COD overlayer on Rh(100), 1.16 nm² cell, cod: 1,5-cyclooctadiene by rev-vdW-DF2 (remark: not checked against measurements) → mean adsorption energy per adsorbate (negative if bound) (0.9 per nm²) -2.36 eV, mean adsorption energy per adsorbate (negative if bound) (1.7 per nm²) -2.33 eV, mean adsorption energy per adsorbate (negative if bound) (3.4 per nm²) -1.82 eV
an adlayer of cod on Al/Cu-terminated η2-CuAl(001) (axes b < c < a), 1.48 nm² cell, cod: 1,5-cyclooctadiene by RPBE//rev-vdW-DF2 (remark: not checked against measurements; at best metastable in rev-vdW-DF2; a forced packing, past saturation) → mean adsorption energy per adsorbate (negative if bound) (4.7 per nm²) 3.42 eV
AlF/NiAl(100) adlayer system with Al termination, 1.0 nm² cell by optB88-vdW//rev-vdW-DF2 (remark: not checked against measurements) → mean adsorption energy per adsorbate (negative if bound) (1.0 per nm²) -2.43 eV, mean adsorption energy per adsorbate (negative if bound) (4.0 per nm²) -2.16 eV, mean adsorption energy per adsorbate (negative if bound) (8.0 per nm²) -2.20 eV, mean adsorption energy per adsorbate (negative if bound) (10.0 per nm²) -2.16 eV, mean adsorption energy per adsorbate (negative if bound) (11.0 per nm²) -2.10 eV, mean adsorption energy per adsorbate (negative if bound) (12.1 per nm²) -1.93 eV
an adlayer of cod on Ir(100), 1.19 nm² cell, cod: 1,5-cyclooctadiene by rev-vdW-DF2 (remark: not checked against measurements; lies above a mixture of thinner and denser layers in rev-vdW-DF2) → mean adsorption energy per adsorbate (negative if bound) (2.5 per nm²) -2.16 eV
N(CH$_3$)$_3$ adsorbed on Al/Ru-terminated RuAl(110), 1.01 nm² cell by rev-vdW-DF2 (remark: not checked against measurements; at best metastable in rev-vdW-DF2) → mean adsorption energy per adsorbate (negative if bound) (3.0 per nm²) -0.76 eV, mean adsorption energy per adsorbate (negative if bound) (3.9 per nm²) -0.50 eV